When the (100) surface of CaNi2Ga2 (P4/nmm) (8.2 Å film) is calculated with DFT (PBEsol), the surface energy σ is 1.3 J/m2.
We ran HISS on a (001)-oriented surface of Ni8Al (I4/mmm, no. 139) (3.5 Å film) (remark: doubtful: it includes the strain energy of another functional's geometry) and found that its surface energy σ is 1.4 J/m2.
When a (100)-oriented surface of Y2Au2Bi (P4/mbm, no. 127) (11.8 Å film) is calculated with DFT (PBEsol), the surface energy σ is 1.2 J/m2.
When a (100)-oriented surface of MgSnFeF6 (C2, no. 5) (7.9 Å film) is calculated with HSE06 hybrid DFT, the surface energy σ is 0.3 J/m2.